Simulation summary

compound	symmetry	system	functional	energy of substitution [eV]
HfNi2Si2	I4/mmm	Sb substituting for Ni, 1 in 10	MACE-MPA-0 (machine-learned potential)	3.79